DFT results

DFT (r2SCAN) predicts that the (100) surface of EuFCl (space group P4/nmm) (4.0 Å film) has a surface formation energy of 0.39 J/m2. HISS predicts that the (110) face of tetragonal Au₂GaSb (space group No. 122) (8.0 Å thin film) (remark: doubtful: it includes the strain energy of another functional's geometry) has a surface formation energy of 0.46 J/m2. PET-OMAD-S (machine-learned potential) predicts that the (101) face of tetragonal Sc₂As (space group No. 129) (13.9 Å thin film) has a surface formation energy of 1.41 J/m2. r²SCAN+SOC predicts that the (110) face of tetragonal Sc₅Ru₄Rh (space group No. 123) (6.7 Å thin film) (remark: doubtful: it includes the strain energy of another functional's geometry) has a surface formation energy of 2.08 J/m2. DFT (PBEsol) gives the (112̄0) face of rhombohedral Ga₄BP₄Sb (space group No. 160) (5.7 Å thin film) a surface formation energy of 0.51 J/m2. hybrid DFT (HSE06) predicts that the (010) face of orthorhombic LaO₂ (space group No. 71) (13.2 Å thin film) has a surface formation energy of 0.55 J/m2. SevenNet-0 (machine-learned potential) predicts that the (100) surface of Hf3Si2 (space group P4/mbm) (7.0 Å film) has a surface formation energy of 2.34 J/m2. DFT (r2SCAN) predicts that the (101) face of tetragonal ZrPd₂Zn₂ (space group No. 127) (10.6 Å thin film) (remark: doubtful: the cell, or its vacuum, may be too small for this result) has a surface formation energy of 1.55 J/m2. r²SCAN+rVV10 gives the (100) face of orthorhombic NaNiO₂ (sodium nickel dioxide) (space group No. 59) (4.2 Å thin film) a surface formation energy of 2.09 J/m2. MACE-MPA-0 (machine-learned potential) gives the (010) face of orthorhombic BaSnBi₂ (space group No. 63) (12.3 Å thin film) a surface formation energy of 0.37 J/m2. DFT (LDA) predicts that the (100) face of tetragonal HfNb₂Si₂ (space group No. 127) (10.2 Å thin film) (remark: doubtful: it includes the strain energy of another functional's geometry) has a surface formation energy of 2.95 J/m2. OFR2 gives the (100) surface of MoRuGe4 (space group P21/m) (6.3 Å film) (remark: doubtful: it includes the strain energy of another functional's geometry) a surface formation energy of 1.43 J/m2. PET-OMat-S (machine-learned potential) gives the (110) face of tetragonal Sc₅As₄Se (space group No. 87) (18.1 Å thin film) a surface formation energy of 1.08 J/m2. HISS gives the (101̄0) face of hexagonal V₂ZnN (space group No. 194) (5.0 Å thin film) (remark: doubtful: it includes the strain energy of another functional's geometry) a surface formation energy of 2.15 J/m2. hybrid DFT (HSE06) gives the (100) face of tetragonal Na₅HCl₄ (space group No. 139) (3.9 Å thin film) a surface formation energy of 0.27 J/m2. hybrid DFT (HSE06) gives the (100) face of orthorhombic WPt₃ (space group No. 59) (9.1 Å thin film) (remark: doubtful: it includes the strain energy of another functional's geometry) a surface formation energy of 2.17 J/m2.